Simulation summary

DD-PBE0 on HSE06 geometries gives C on Si's site next to Mg on Si's site in 4H-SiC in P63mc (4H polytype, charge -1, spin 1/2, on the quasi-cubic site of Si and the quasi-cubic site of Si, about C1 symmetry, nucleus: C with 4 C at 1.57 to 1.67 Å, part of the defect, 1.57 Å from the atom with the most spin) an isotropic HFCC for ¹³C of -18.7 MHz, an axial component b of the carbon-13 hyperfine tensor (A∥ = a + 2b) of 1.48 MHz and a spin density integrated over the atom's Voronoi cell of 0.000 electrons.
r2SCAN on HSE06 geometries predicts that the point defect Be_C in diamond (carbon) (charge 0, spin 1, about Cs symmetry, nucleus: C with 3 C at 1.50 to 1.51 Å and 1 Be at 1.74 Å, with the most spin, mean of 2 alike) (remark: in a test radical the isotropic part was over 25% off the all-electron value) has an isotropic HFCC for ¹³C of 39.9 MHz and an axial component b of the carbon-13 hyperfine tensor (A∥ = a + 2b) of 19.6 MHz.